DFT results

At the GGA-PBEsol level, Bi₄Ga₄CdTe (R3m, rhombohedral) (+3% biaxial strain in the (11-20) plane) shows a volume of 33 Å³ per atom. According to HSE, tetragonal silicon disulfide (+1.6% biaxial strain in the (110) plane) has a theoretical smallest direct gap of 4.409 eV. According to AM05, SnIn₃La₂ (Cm, monoclinic) (remark: doubtful: it includes the strain energy of another functional's geometry) has a formation energy per atom of -0.6 eV/atom. According to GGA-PBEsol, Ga₃ZnHf₂ (R-3m, rhombohedral) has a volume of 16 Å³ per atom. At the PBEsol+D3(BJ) level, HgRb₂GeSe₄ (I-42m, tetragonal) (-0.5% biaxial strain in the (100) plane) shows a volume of 27 Å³ per atom. At the r2SCAN+D4 level, CsNaMg2As2 (P4mm) shows a softest optical mode frequency at q = 0 (negative if unstable) of 59.61 cm⁻¹, a mean clamped-ion dielectric constant of 6.208 and a directionally averaged long-wavelength refractive index of 2.492. According to r²SCAN, AlGa₂NP₂ (I-4m2, tetragonal) (-3.6% biaxial strain in the (001) plane) has an a of 3.517 angstrom, a unit cell dimension c of 15.89 angstrom, a calculated density of 4.096 g/cm3, a nearest-neighbor distance averaged over all atoms of 2.166 angstrom, a shortest N–neighbor distance in the first coordination shell of 2.041 angstrom and a maximum distance from N to its first-shell neighbors of 2.041 angstrom. At the HSEsol level, Pt₅Rh (C2/m, monoclinic) (+2.4% uniaxial strain along [100]) shows a DOS near EF (about ±0.2 eV) of 1.248 states/eV per atom, a strain energy of 3.260 meV per atom and a uniaxial stress (tension positive) of 2.279 GPa.